When TiO₂-SiO₂-La₂O₃-Nb₂O₅ glass (27.6 mol% SiO₂, 7.5 mol% La₂O₃ and 7.5 mol% Nb₂O₅, balance TiO₂) is calculated with r2SCAN+rVV10 (remark: a learned potential made the glass), the average Born effective charge of La is 4.47 e, the average Born effective charge of Nb is 5.98 e, the average Born effective charge of O is -2.35 e, the average Born effective charge of Si is 3.87 e and the average Born effective charge of Ti is 4.87 e.

When Si₀.₄₆N₀.₄₆H₀.₀₈ glass (2.984 g/cc) is calculated with r2SCAN+rVV10 (remark: a learned potential made the glass), the average Born effective charge of H is -0.48 e, the average Born effective charge of N is -2.72 e and the average Born effective charge of Si is 2.80 e.

We ran r2SCAN+rVV10 on amorphous Si61Al15Mg13B11 oxynitride with 46% N (remark: a learned potential made the glass) and found that its average Born effective charge of Al is 2.71 e, its average Born effective charge of B is 2.03 e, its average Born effective charge of Mg is 2.08 e, its average Born effective charge of N is -2.17 e, its average Born effective charge of O is -1.87 e and its average Born effective charge of Si is 3.18 e.

When Al₂O₃/Nb₂O₅-doped TiO₂ glass (11.7 mol% Al₂O₃ and 5.3 mol% Nb₂O₅) is calculated with r2SCAN+rVV10 (remark: a learned potential made the glass), the average Born effective charge of Al is 3.40 e, the average Born effective charge of Nb is 6.34 e, the average Born effective charge of O is -2.48 e and the average Born effective charge of Ti is 5.07 e.

When amorphous Hf52Al31Si17 oxide is calculated with r2SCAN+rVV10 (remark: a learned potential made the glass), the average Born effective charge of Al is 2.96 e, the average Born effective charge of Hf is 4.76 e, the average Born effective charge of O is -2.16 e and the average Born effective charge of Si is 3.48 e.

We ran r2SCAN+rVV10 on an amorphous solid of 70.0% TeO2, 19.0% WO3, 7.0% Na2O, 4.0% Nb2O5 by moles (remark: a learned potential made the glass) and found that its average Born effective charge of Na is 1.22 e, its average Born effective charge of Nb is 6.07 e, its average Born effective charge of O is -2.14 e, its average Born effective charge of Te is 4.35 e and its average Born effective charge of W is 5.65 e.

We ran r2SCAN+rVV10 on Al₂O₃-doped SiO₂ glass (3.1 mol% Al₂O₃) (remark: a learned potential made the glass; the cells have voids) and found that its average Born effective charge of Al is 2.60 e, its average Born effective charge of O is -1.61 e and its average Born effective charge of Si is 3.20 e.

We ran r2SCAN+rVV10 on Ta₂O₅-ZrO₂-BaO glass (42.9 mol% Ta₂O₅ and 11.4 mol% BaO, balance ZrO₂) (remark: a learned potential made the glass) and found that its average Born effective charge of Ba is 2.96 e, its average Born effective charge of O is -2.49 e, its average Born effective charge of Ta is 5.98 e and its average Born effective charge of Zr is 5.33 e.

When Y₂O₃-doped SiO₂ glass (23.5 mol% Y₂O₃) is calculated with r2SCAN+rVV10 (remark: a learned potential made the glass), the average Born effective charge of O is -1.88 e, the average Born effective charge of Si is 3.24 e and the average Born effective charge of Y is 3.63 e.

We ran r2SCAN+rVV10 on amorphous Ga28Si20Ge8Se44 (remark: a learned potential made the glass) and found that its average Born effective charge of Ga is 2.15 e, its average Born effective charge of Ge is 0.56 e, its average Born effective charge of Se is -1.89 e and its average Born effective charge of Si is 0.95 e.

We ran r2SCAN+rVV10 on SiO₂-HfO₂-Y₂O₃ glass (35.8 mol% HfO₂ and 11.7 mol% Y₂O₃, balance SiO₂) (remark: a learned potential made the glass) and found that its average Born effective charge of Hf is 4.64 e, its average Born effective charge of O is -2.04 e, its average Born effective charge of Si is 3.37 e and its average Born effective charge of Y is 3.76 e.

We ran r2SCAN+rVV10 on Te₅₂As₂₈Se₁₄Sb₆ glass (remark: a learned potential made the glass) and found that its average Born effective charge of As is 1.05 e, its average Born effective charge of Sb is 3.28 e, its average Born effective charge of Se is -1.56 e and its average Born effective charge of Te is -0.57 e.

We ran r2SCAN+rVV10 on Se₈₁Si₁₄Ge₅ glass (remark: a learned potential made the glass) and found that its average Born effective charge of Ge is 2.32 e, its average Born effective charge of Se is -0.54 e and its average Born effective charge of Si is 2.30 e.

When Al₂O₃-ZrO₂ glass (30.5 mol% ZrO₂, balance Al₂O₃) is calculated with r2SCAN+rVV10 (remark: a learned potential made the glass), the average Born effective charge of Al is 2.86 e, the average Born effective charge of O is -2.00 e and the average Born effective charge of Zr is 4.64 e.

We ran r2SCAN+rVV10 on amorphous Hf18Ti7Te75 oxide (remark: a learned potential made the glass) and found that its average Born effective charge of Hf is 5.24 e, its average Born effective charge of O is -2.24 e, its average Born effective charge of Te is 4.25 e and its average Born effective charge of Ti is 5.05 e.

When B₀.₆N₀.₄ glass (2.518 g/cc) is calculated with r2SCAN+rVV10 (remark: a learned potential made the glass), the average Born effective charge of B is 1.52 e and the average Born effective charge of N is -2.28 e.